Simulation summary

1. GaN/InAlN (In fraction 0.1875), coherently strained to (0001)-oriented In0.125Ga0.875N: HSE06+SOC (remark: this method failed a lab check: barrier for holes) hole barrier from the first layer into the second 0.381 eV
2. In0.3125Al0.4375Ga0.25N/GaN, coherently strained to (0001)-oriented GaN: HSE06+SOC (remark: this method failed a lab check: barrier for holes) hole barrier from the first layer into the second -0.007 eV
3. InGaN (In fraction 0.1875)/In0.125Al0.25Ga0.625N, coherently strained to (0001)-oriented GaN: HSE06+SOC (remark: this method failed a lab check: barrier for holes) hole barrier from the first layer into the second 0.255 eV
4. AlN/InAlN (In fraction 0.25), coherently strained to (0001)-oriented GaN: HSE06+SOC (remark: this method failed a lab check: barrier for holes) hole barrier from the first layer into the second -0.185 eV